| Crystal | Symmetry | System | Method | Remark | Change in total magnetic moment of the cell on adding one H atom [μ_B] |
|---|---|---|---|---|---|
| AcB6 | Pm-3m | interstitial H | revTPSS | - | 0.00 |
| HfZr2CN2 | Immm | interstitial H | r²SCAN | - | 0.00 |
| Co2GaAl | Fm-3m | hydrogen interstitial defect (H_{i}) | r²SCAN | - | 0.00 |
| MgBe3SiN4 | P2_1/m | hydrogen interstitial defect (H_{i}) | r²SCAN | - | 1 |
| ScNb11N20 | Pm | hydrogen interstitial defect (H_{i}) | r²SCAN | - | 0.00 |
| TiTaNbC3 | Imm2 | interstitial H | r²SCAN | - | 0.00 |
| Nb2MoGe | P42/mmc | interstitial H | r²SCAN | - | 0.00 |
| ZnAl2O4 spinel | - | hydrogen interstitial defect (H_{i}) | r²SCAN | - | 1 |
| TbBiTe | P4/nmm | hydrogen interstitial defect (H_{i}) | r²SCAN+rVV10 | 4f moments left out | 0.00 |
| NiPt3Si4 | Pmn2_1 | hydrogen interstitial defect (H_{i}) | r²SCAN | - | 0.00 |
| Ba2In2Bi3 | C2/m | hydrogen interstitial defect (H_{i}) | r²SCAN+rVV10 | - | 0.00 |
| C14 YMg2 | P63/mmc | interstitial H | r²SCAN | - | 0.00 |
| CaPb2Sb2 | R-3m | hydrogen interstitial defect (H_{i}) | r²SCAN | - | 0.00 |
| Co3Sn7 | Im-3m | hydrogen interstitial defect (H_{i}) | r²SCAN | - | 1.06 |
| Nb4Co3NiSn4 | P-43m | interstitial H | r²SCAN | - | 0.00 |
| PdBe4Zn | F-43m | interstitial H | r²SCAN | - | 0.00 |